First-principles data

Crystal & Space group & Case & Theory & Result \\
\hline
Hf2Ta3C5 & R-3m & - & optB88-vdW & D(E) averaged from about 0.2 eV below to about 0.2 eV above E$_F$ 0.261 states/eV per atom \\
trigonal NiPtSe$_2$ & No. 164 & - & DFT-PBEsol & D(E) averaged from about 0.2 eV below to about 0.2 eV above E$_F$ 0.671 states/eV per atom; ⟨v$_F$⟩ 4.116 10⁵ m/s \\
Fe3Ni5 & Pmm2 & +1% biaxial strain in the (001) plane & DFT-PBEsol & D(E) averaged from about 0.2 eV below to about 0.2 eV above E$_F$ 1.029 states/eV per atom; spin polarization ratio near the Fermi energy -67.04 %; max. atomic spin moment m$_s$ 2.729 μB \\
C15 NbCr$_2$ & No. 227 & - & PBE+SOC & D(E) averaged from about 0.2 eV below to about 0.2 eV above E$_F$ 1.090 states/eV per atom \\